Computed values

| Crystal | Symmetry | Theory | Result |
|---|---|---|---|
| Mg2TaNi3Sb3 | Cc | r2SCAN meta-GGA | electrons per atom (filled shells, Sb 5p) 4.1; band centre from the valence band top (filled shells, Sb 5p) -3.91 eV |
| RbCuCdF6 | Imma | r2SCAN meta-GGA | electrons per atom (filled shells, Rb 4p) 6.0; band centre from the valence band top (filled shells, Rb 4p) -7.19 eV; electrons per atom (filled shells, Cu 3d) 8.7; band centre from the valence band top (filled shells, Cu 3d) -3.43 eV; electrons per atom (filled shells, Cd 4d) 9.9; band centre from the valence band top (filled shells, Cd 4d) -5.12 eV |
| Cs₂RbAuF₆ | #225 | r2SCAN meta-GGA | electrons per atom (filled shells, Cs 5p) 6.0; band centre from the valence band top (filled shells, Cs 5p) -6.85 eV; electrons per atom (filled shells, Rb 4p) 5.9; band centre from the valence band top (filled shells, Rb 4p) -8.79 eV; electrons per atom (filled shells, Au 5d) 8.7; band centre from the valence band top (filled shells, Au 5d) -3.52 eV |
| LuOsO4 | P-1 | r2SCAN meta-GGA | electrons per atom (filled shells, O 2p) 4.9; band centre from the valence band top (filled shells, O 2p) -4.05 eV |
| Ti₃GeO | #63 | r2SCAN meta-GGA | electrons per atom (filled shells, Ti 3d) 2.9; band centre from the Fermi level (filled shells, Ti 3d) -2.04 eV; electrons per atom (filled shells, Ge 4s) 1.4; band centre from the Fermi level (filled shells, Ge 4s) -9.54 eV; electrons per atom (filled shells, Ge 4p) 3.2; band centre from the Fermi level (filled shells, Ge 4p) -3.45 eV |
| La₁₀GaSi₅ | #5 | r2SCAN meta-GGA | electrons per atom (filled shells, Ga 4p) 2.1; band centre from the Fermi level (filled shells, Ga 4p) -1.46 eV; electrons per atom (filled shells, Si 3p) 2.9; band centre from the Fermi level (filled shells, Si 3p) -1.99 eV |
| Cu₂GaSeS₂ | #9 | r2SCAN meta-GGA | electrons per atom (filled shells, Cu 3d) 9.6; band centre from the Fermi level (filled shells, Cu 3d) -2.23 eV; electrons per atom (filled shells, Ga 4s) 1.0; band centre from the Fermi level (filled shells, Ga 4s) -8.09 eV; electrons per atom (filled shells, Ga 4p) 1.7; electrons per atom (filled shells, Se 4p) 4.7 |
| C₃H₂F₃N₃S | #14 | r2SCAN+rVV10 | electrons per atom (filled shells, C 2p) 1.9; band centre from the valence band top (filled shells, C 2p) -6.76 eV; electrons per atom (filled shells, H 1s) 0.5; band centre from the valence band top (filled shells, H 1s) -7.97 eV; electrons per atom (filled shells, N 2p) 3.6; band centre from the valence band top (filled shells, N 2p) -4.83 eV |